Computed values

formula; symmetry; system; functional; remark; result
Ca(VO)2(PO4)2; Fdd2; temperature: 600; Boltzmann equation in the hybrid HSE06; without scattering by spins; "average lattice thermal conductivity at 600 K from the Boltzmann transport equation (HSE06) 2.09 W m-1 K-1; lattice contribution to the thermal conductivity at 600 K, minimized over direction (Boltzmann equation, HSE06 hybrid functional) 1.83 W m-1 K-1; κL,max/κL,min at 600 K (HSE06, BTE) 1.39"
iridium antimonide (IrSb2); P21/c; temperature: 600; Boltzmann equation in the hybrid HSE06; -; "average lattice thermal conductivity at 600 K from the Boltzmann transport equation (HSE06) 10.50 W m-1 K-1; lattice contribution to the thermal conductivity at 600 K, minimized over direction (Boltzmann equation, HSE06 hybrid functional) 9.16 W m-1 K-1; κL,max/κL,min at 600 K (HSE06, BTE) 1.24; average phonon linewidth as a percentage of frequency at 600 K from a BTE calculation at the HSE06 level 0.50 %; coherence (tunnelling) conductivity normalised to total κL at 600 K (HSE06 + BTE) 1.07 %"